DFT results

| crystal | symmetry | system | functional | remark | log10 of the equilibrium concentration of dissolved O in atoms per host atom at 100 °C | log10 of the equilibrium concentration of dissolved O in atoms per host atom at 400 °C | log10 of the equilibrium concentration of dissolved O in atoms per host atom at 800 °C |
|---|---|---|---|---|---|---|---|
| NiSi (nickel monosilicide) | No. 62 | oxygen in an interstitial position (Oᵢ), p(O₂) = 1 bar, compound formation neglected | RPBE on rescaled r2SCAN geometries | not checked against measurements | -10.0 | -7.6 | -6.4 |